Computed values

Task: estimate the r2SCAN+rVV10 with HSE06 band edges result for the Pbcn MgTe2O5(110)/P63/mmc MoSe2(0001) heterojunction.
Answer: VBO (film − the substrate) -0.61 eV and CBO (film − the substrate) 1.26 eV

Task: estimate the r2SCAN+rVV10 result for Fd-3m Pd13Te3(100)/R-3m AgInO2(01-12).
Answer: minimum distance across the interface d_min 2.14 angstrom and interface dipole -0.21 eV

Q: What does r2SCAN+rVV10 give for Pa-3 PdAs2(100)/P-4m2 InGaAs2(100) [zincblende (110)]?
A: The minimum distance across the interface d_min is 2.48 angstrom and the interface dipole is 0.31 eV.

Q: What does r2SCAN+rVV10 give for Pca21 HfO2(100)/P2/c InNbO4(010)?
A: The ideal work of separation (W_sep) is 2.51 J m-2, the minimum distance across the interface d_min is 2.14 angstrom and the interface dipole is 0.91 eV.

Task: estimate the r2SCAN+rVV10 with HSE06 band edges result for Ti(0001)/PbF2(110) (remark: the interface didn't stay intact).
Answer: electron Schottky barrier 2.23 eV

Task: estimate the r2SCAN+rVV10 result for Fd-3m YPt2(100)/Pnma BeAl2O4(101) (remark: this method failed a lab check: work of separation).
Answer: ideal work of separation (W_sep) 2.26 J m-2

Task: estimate the r2SCAN+rVV10 result for Fd-3m TiW(110) [bcc (110)]/I-42d MgGeP2(110).
Answer: minimum distance across the interface d_min 2.39 angstrom and interface dipole 0.21 eV

Q: What does r²SCAN give for the TiOs/3C-SiC(001) contact?
A: The interfacial energy per unit area (γ_int) is 2.03 J m-2.